First-principles data

## Ba2 In7 Zn1 [P-4m2, #115]
DFT (r2SCAN) results
reflectance (450 nm): 63 %
reflectance (550 nm): 60 %
reflectance (633 nm): 58 %
reflectance (650 nm): 58 %

## HfNi5P2 [Immm]
DFT (r2SCAN) results
interband ε2 (0.5 eV): 76
interband ε2 (0.75 eV): 41
interband ε2 (1 eV): 29
interband ε2 (1.25 eV): 24
interband ε2 (1.5 eV): 21
interband ε2 (2 eV): 17

## Pt1 Rh1 Ru1 [Imm2, #44]
DFT (r2SCAN) results
mean Bader basin volume (Ru): 13.3 Å³
mean Bader basin volume (Rh): 13.5 Å³
mean Bader basin volume (Pt): 15.6 Å³

## Hf5 La1 [P-62m, #189]
DFT (r2SCAN) results
unscreened plasma energy of free electrons: 2.72 eV
least unscreened plasma energy over polarisations: 2.48 eV
lowest plasmon: 14.86 eV
plasmonic quality −ε1/ε2 at 633 nm: 0.04
sunlight absorbed by an opaque piece: 38 %
daylight through a 10 nm film: 18 %

## Cu1 Sc1 Ti1 Zn1 [F-43m, #216]
DFT (r2SCAN) results
log moment slope with log volume: 0.34
hydrostatic bulk modulus: 103 GPa

## La2PdIn [P4/mmm]
DFT (r2SCAN) results
volume: 27.8 Å³/atom

## Rb1 Rh1 S2 [R-3m, #166]
r2SCAN shifted to the HSE06 gap results
refractive index at long wavelengths: 2.82
electronic permittivity: 7.96
refractive index at 589 nm: 3.24
birefringence at long wavelengths: 0.557
birefringence at 589 nm: 0.800
onset of direct absorption at 1 per μm: 2.40 eV

## KBiCdBr6 [P-31c]
r2SCAN+rVV10 results
distance to the next valence band: 0.00 eV

## Li4PtRhO6 [C2]
DFT (r2SCAN) results
net magnetic moment: 0.00 μB/atom

## I1 Na4 Sb1 [I4<sub>1</sub>/amd, #141]
r2SCAN+rVV10 results
formation energy: -0.81 eV/atom

## Bi1 Cu1 Ge2 S6 [C2/c, #15]
DFT (r2SCAN) results
quadrupole coupling size (Cu): 27.7 MHz
highest NQR line (Cu): 13.9 MHz
field gradient Vzz (Ge): -2.04 ×10²¹ V/m²
field gradient's asymmetry (Ge): 0.62
quadrupole coupling size (Ge): 9.66 MHz
highest NQR line (Ge): 1.56 MHz

## C<sub>12</sub>H<sub>16</sub>Cs<sub>2</sub>N<sub>12</sub>O<sub>16</sub>Zn [C2/m, #12]
r2SCAN+rVV10 results
remark: elastically unstable
elastic constant (C44): 3.2 GPa
elastic constant (C55): 22.3 GPa
elastic constant (C66): 8.3 GPa
elastic constant (C15): 18.4 GPa
elastic constant (C25): 7.7 GPa
elastic constant (C35): 4.5 GPa

## Fe1 Pd5 Pt2 [Pbam, #55]
DFT (r2SCAN) results
formation energy: -0.14 eV/atom

## Ag2 In1 Mg5 [I4/mcm, #140]
DFT (r2SCAN) results
field gradient Vzz (Ag): -6.42 ×10²¹ V/m²
field gradient's asymmetry (Ag): 0.05
field gradient Vzz (In): 5.79 ×10²¹ V/m²
field gradient's asymmetry (In): 0.00
quadrupole coupling size (In): 108 MHz
highest NQR line (In): 18.0 MHz

## Br2 Cs2 F2 Pd1 [Pmm2, #25]
r2SCAN+rVV10 results
electron mass (along b): 0.70 m_e
electron mass (along c): 1.9 m_e
electron mass (along a): 14 m_e

## O8 Ta2 Zn3 [C2/c, #15]
DFT (r2SCAN) results
elastic constant (C46): -0.9 GPa